Simulation summary

crystal, theory, remark, ΔE_diss(0 K) [eV]
gas-phase fragmentation of the Zr(NH2)⁻ anion to Zr⁻ + NH2, ωB97M-V//ωB97X-D3(BJ), not checked against measurements; an atom's spin-orbit lowering may be too small, 4.10